Computed values

ordered Ba0.5Sr0.5TiO3 (space group Pm), -3% uniaxial strain along [100] | DFT-PBE (remark: doubtful) | average electron effective mass 0.64 m0
BiF3 (space group Pm-3m) | DFT-PBEsol | average electron effective mass 0.43 m0
HgZnPI (space group Pmm2), +2% biaxial strain in the (001) plane, other dimensions held | mBJ | average electron effective mass 0.24 m0
ZrTi3O8 (space group C222), +1% uniaxial strain along [010] | rev-vdW-DF2 | average electron effective mass 0.68 m0
Al3AsP2 (space group I-4m2) | DFT-PBEsol (remark: doubtful) | average electron effective mass 0.32 m0
BiS3Sb (space group C2), +2% biaxial strain in the (001) plane | r2SCAN+D4 (remark: doubtful: the k-points may have missed a band edge, or a crossing of bands) | average electron effective mass 0.66 m0
Ga2N3Y (space group P21/m) | DFT-PBE | average electron effective mass 0.23 m0
CdZn3Se2Te2 (space group Pm), +2.4% biaxial strain in the (001) plane | mBJ | average electron effective mass 0.16 m0
ordered K0.5Li0.5HTe (space group Pm) | DFT-PBE | average electron effective mass 0.53 m0
6H-CSi (space group P63mc), +0.8% biaxial strain in the (0001) plane | DFT-PBE | average electron effective mass 0.50 m0; vs observed: unstrained CSi (6H, P63mc): electron mass = 0.61 m_e
O2RbSc (space group P63/mmc), -3% biaxial strain in the (0001) plane | DFT-PBE | average electron effective mass 0.62 m0
Ba2ZrTiO6 (space group Fm-3m), -1.5% uniaxial strain along [110] | rev-vdW-DF2 | average electron effective mass 0.57 m0
CsCuNa2S2 (space group P4mm) | DFT (LDA) | average electron effective mass 0.19 m0
SrZrCO (space group P3m1) | DFT-PBEsol (remark: doubtful) | average electron effective mass 0.46 m0
AlLa2O6Sc (space group I4/m), +3% biaxial strain in the (001) plane, other dimensions held | DFT-PBE | average electron effective mass 0.77 m0
ordered In0.5GaAl0.5O3 (space group Cm), -2% uniaxial strain along [100] | DFT-PBE | average electron effective mass 0.25 m0
AlLaO6SnTi (space group F-43m), -1% uniaxial strain along [111] | SCAN | average electron effective mass 1.33 m0
KMgN2Y (space group P-4m2), at 3 GPa | DFT (LDA) | average electron effective mass 0.33 m0
ordered Cd0.25Zn0.75S0.5Te0.5 (space group Cmm2), +1.5% uniaxial strain along [001] | DFT-PBEsol | average electron effective mass 0.10 m0
AlTaO4 (space group Pbcn) | DFT-PBE (remark: doubtful) | average electron effective mass 0.88 m0
ordered GaP0.5As0.5 (space group Cm) | rSCAN | average electron effective mass 0.09 m0
O4TaY (space group P-4m2) | DFT-PBE (remark: doubtful) | average electron effective mass 0.68 m0
cubic CaO3Ti | GLLB-SC | average electron effective mass 0.72 m0
Ge2CO6 (space group C2) | DFT-r2SCAN | average electron effective mass 0.52 m0
PbFCl-type OSZr, -0.75% biaxial strain in the (001) plane | DFT-r2SCAN | average electron effective mass 0.43 m0
KMgSb (space group P4/nmm), -4.5% biaxial strain in the (110) plane, other dimensions held | DFT-PBEsol | average electron effective mass 0.28 m0
GeMgO3 (space group P4mm) | PBE+D3(BJ) | average electron effective mass 0.24 m0
CdGeO7SiSn (space group P1), -2.4% uniaxial strain along [010] | DFT-r2SCAN | average electron effective mass 0.32 m0
Li5NbO5 (space group C2/m) | DFT-r2SCAN (remark: doubtful) | average electron effective mass 1.01 m0
Cd2PbS2Se (space group P3m1) | DFT-r2SCAN | average electron effective mass 0.76 m0
PbGe2SiTe5 (space group Cm) | GLLB-SC (remark: doubtful: the gap is so narrow that the bands may be inverted) | average electron effective mass 0.51 m0
ordered Mg0.5Zn0.5Si0.5Ge0.5O3 (space group R3), -1.5% biaxial strain in the (0001) plane | DFT-PBE | average electron effective mass 0.34 m0